* BaPdPtBi2 in P21/m: r²SCAN+rVV10 quadrupole coupling size (Pd) 11.7 MHz, highest NQR line (Pd) 3.25 MHz
* CaMg30CoO32 in P4/mmm: r²SCAN+U shear modulus 128 GPa, Young's modulus 306 GPa, Poisson ratio 0.19, density 3.67 g/cm³, hydrostatic bulk modulus 165 GPa, universal anisotropy index 0.15
* Co5Ga3 in Cmmm: r²SCAN log moment slope with log volume 0.69, hydrostatic bulk modulus 189 GPa
* Ti6Fe5Co in Cmmm: r²SCAN electrons per atom (filled shells, Ti 3d) 2.9, band centre from the Fermi level (filled shells, Ti 3d) -2.35 eV, electrons per atom (filled shells, Fe 3d) 7.0, band centre from the Fermi level (filled shells, Fe 3d) -1.98 eV, electrons per atom (filled shells, Co 3d) 7.8, band centre from the Fermi level (filled shells, Co 3d) -2.54 eV